Task: estimate the r2SCAN ΔSCF on r2SCAN+rVV10 geometries result for a surface Co atom (bonded to 9 Co, and to Cl of the adsorbate; level with the adsorbate-free surface's top heavy atom; one of 6 alike) beside reacted GaCl3 (split into ClGa (on Co) and 2 × Cl (on Co)) on bare Co(0001) surface (θ = 1.19 nm⁻²) (remark: its lab check passed, but had no case like this; other products may be lower; about the mean of a spin-split line).
Answer: Co 2p3/2 binding energy shift relative to the substrate peak -0.15 eV, initial-state component of the Co 2p3/2 binding energy shift with respect to the substrate line -0.14 eV and Co 2p3/2 final-state shift vs. the substrate line -0.01 eV